| Formula | Functional | Result |
|---|---|---|
| O on Ag/Au/Ag(111) (ε = +0.5%) | the mean of r2SCAN and BEEF-vdW | O adsorption energy at 1/4 ML -0.48 eV; change in work function at 1/4 ML 1.06 eV; energy of swapping the top two layers under oxygen 0.13 eV/atom |
| oxygen on Mo_ML/Rh/Os(0001) | the mean of r2SCAN and BEEF-vdW | O adsorption energy at 1/4 ML -4.16 eV; O adsorption energy from 1/4 to 1/2 ML -4.06 eV; O adsorption energy from 1/2 to 1 ML -3.64 eV; change in work function at 1/4 ML -0.09 eV; upright O vibration at 1/4 ML 514 cm⁻¹; energy of swapping the top two layers under oxygen 0.64 eV/atom |
| O adsorbed on monolayer Re on Pd(111) under -4.9% strain | r2SCAN (VASP, free layers: 2, k points: 12, layers: 4, spin orbit: False) | O adsorption energy at 1/4 ML -3.28 eV; upright O vibration at 1/4 ML 595 cm⁻¹ |
| O-covered Ir monolayer on Ir/Rh(111) under a strain of -3.7% | HSE06 (VASP, free layers: 2, layers: 4) | O adsorption energy at 1/4 ML -1.71 eV; change in work function at 1/4 ML 0.61 eV |
| O-covered W(110) under a strain of -2% | RPA (VASP, free layers: 2, layers: 4) | O adsorption energy at 1/4 ML -4.16 eV; O adsorption energy from 1/4 to 1/2 ML -4.07 eV |
| O-covered Re(0001) under a strain of -1% | r2SCAN (our DFT code, four layers) | O adsorption energy at 1/4 ML -3.76 eV; upright O vibration at 1/4 ML 550 cm⁻¹ |
| oxygen on Ir(111) at +5% strain | r2SCAN (VASP) | O adsorption energy at 1/4 ML -1.76 eV; O adsorption energy from 1/4 to 1/2 ML -1.50 eV |
| oxygen on a monolayer of Rh on Ru on Ag(111) at +1.6% strain | r2SCAN (VASP, free layers: 2, k points: 12, layers: 4) | O adsorption energy at 1/4 ML -2.62 eV; O adsorption energy from 1/4 to 1/2 ML -1.80 eV; O adsorption energy from 1/2 to 1 ML -1.20 eV |
| O-covered Rh(111) under a strain of +1.5% | HSE06 (our DFT code, free layers: 2, k points: 24, layers: 4) | O adsorption energy at 1/4 ML -1.95 eV; change in work function at 1/4 ML 0.82 eV |
| O adsorbed on monolayer Ru on Ir(111) under +7.5% strain | BEEF-vdW (VASP, free layers: 2, k points: 12, layers: 4, spin orbit: False) | O adsorption energy at 1/4 ML -3.21 eV; upright O vibration at 1/4 ML 398 cm⁻¹ |
| oxygen on Pt_ML/Ag/Au(111) | RPA (VASP, free layers: 2, layers: 4) | O adsorption energy at 1/4 ML -1.57 eV; O adsorption energy from 1/4 to 1/2 ML -0.86 eV |
| O-covered Ag(111) under a strain of +2% | the mean of r2SCAN and BEEF-vdW | O adsorption energy at 1/4 ML -0.45 eV; upright O vibration at 1/4 ML 347 cm⁻¹; energy of swapping the top two layers under oxygen 0.00 eV/atom |
| O-covered Pt monolayer on Pt/Zn(0001) under a strain of +4% | HSE06 (our DFT code, free layers: 2, layers: 4) | O adsorption energy at 1/4 ML -0.57 eV; change in work function at 1/4 ML -0.01 eV |
| O adsorbed on monolayer Ti on Tc(0001) under +4% strain | r2SCAN (our DFT code, free layers: 2, k points: 12, layers: 4) | O adsorption energy at 1/4 ML -6.89 eV |
| O-covered Ru(0001) under a strain of -2% | r2SCAN (VASP, free layers: 3, k points: 16, layers: 7) | O adsorption energy at 1/4 ML -3.02 eV; change in work function at 1/4 ML 0.20 eV |
| O-covered Pt(111) under a strain of +5% | BEEF-vdW (VASP, free layers: 3, k points: 12, layers: 6) | O adsorption energy at 1/4 ML -1.32 eV; change in work function at 1/4 ML 0.20 eV |
| oxygen on a monolayer of Ni on Pd(111) at -1.5% strain | PET-MAD (a learned potential) | O adsorption energy at 1/4 ML -4.39 eV; O adsorption energy from 1/4 to 1/2 ML -3.77 eV; O adsorption energy from 1/2 to 1 ML -2.40 eV; upright O vibration at 1/4 ML 430 cm⁻¹ |
| O-covered Fe(110) under a strain of +0.5% | HSE06 (our DFT code, free layers: 2, layers: 6) | O adsorption energy at 1/4 ML -3.82 eV; change in work function at 1/4 ML 0.36 eV |
| O adsorbed on monolayer Os on Au(111) under -3% strain | r2SCAN (our DFT code, four layers) | O adsorption energy at 1/4 ML -3.68 eV |
| oxygen on a monolayer of Pt on Ir on Ru(0001) at +3.5% strain | r2SCAN (VASP, free layers: 2, k points: 12, layers: 4) | O adsorption energy at 1/4 ML -0.87 eV; O adsorption energy from 1/4 to 1/2 ML -0.52 eV |
| O-covered Al(111) under a strain of -2% | HSE06 (VASP, free layers: 2, k points: 12, layers: 4) | O adsorption energy at 1/4 ML -4.34 eV; change in work function at 1/4 ML -0.12 eV |
| O-covered Ta(110) under a strain of -2% | HSE06 (our DFT code, free layers: 2, k points: 12, layers: 4) | O adsorption energy at 1/4 ML -5.06 eV; change in work function at 1/4 ML -0.52 eV |
| O adsorbed on monolayer Co on Ni(111) under +1% strain | the mean of r2SCAN and BEEF-vdW | O adsorption energy at 1/4 ML -2.70 eV; change in work function at 1/4 ML 0.54 eV; energy of swapping the top two layers under oxygen 0.059 eV/atom |
| atomic oxygen on the Au(111) surface | the mean of r2SCAN and BEEF-vdW | O adsorption energy at 1/4 ML -0.05 eV; O adsorption energy from 1/4 to 1/2 ML 0.66 eV; O adsorption energy from 1/2 to 1 ML 1.78 eV; change in work function at 1/4 ML 0.66 eV; upright O vibration at 1/4 ML 366 cm⁻¹; energy of swapping the top two layers under oxygen 0.00 eV/atom |
| O-covered Pd(111) under a strain of +10% | r2SCAN (our DFT code, four layers) | O adsorption energy at 1/4 ML -1.64 eV; change in work function at 1/4 ML 0.58 eV |
| atomic oxygen on the Ni(111) surface | RPA (GPAW) | O adsorption energy at 1/4 ML -1.78 eV; O adsorption energy from 1/4 to 1/2 ML -0.89 eV |
| O on Mo/W/Mo(110) (ε = +2%) | r2SCAN (our DFT code, free layers: 2, k points: 12, layers: 4) | O adsorption energy at 1/4 ML -4.50 eV; O adsorption energy from 1/4 to 1/2 ML -4.25 eV |
| O adsorbed on monolayer Ni on Cu/Co(0001) under +2% strain | RPA (VASP, free layers: 2, k points: 16, layers: 4) | O adsorption energy at 1/4 ML -2.68 eV |
| O on Al/Pd/Al(111) (ε = +2%) | the mean of r2SCAN and BEEF-vdW | O adsorption energy at 1/4 ML -4.42 eV; O adsorption energy from 1/4 to 1/2 ML -4.77 eV; O adsorption energy from 1/2 to 1 ML -5.50 eV; change in work function at 1/4 ML 0.04 eV; upright O vibration at 1/4 ML 420 cm⁻¹; energy of swapping the top two layers under oxygen 2.5 eV/atom |
| atomic oxygen on a Hf monolayer on Zr/Hf(0001) | the mean of r2SCAN and BEEF-vdW | O adsorption energy at 1/4 ML -6.32 eV; upright O vibration at 1/4 ML 426 cm⁻¹; energy of swapping the top two layers under oxygen 0.053 eV/atom |
| atomic oxygen on a Rh monolayer on Ru/Rh(111) | r2SCAN (our DFT code, free layers: 3, k points: 16, layers: 7) | O adsorption energy at 1/4 ML -1.92 eV; O adsorption energy from 1/4 to 1/2 ML -1.37 eV |
| O adsorbed on monolayer Os on Ag(111) under -3% strain | RPA (GPAW, k points: 12) | O adsorption energy at 1/4 ML -3.36 eV |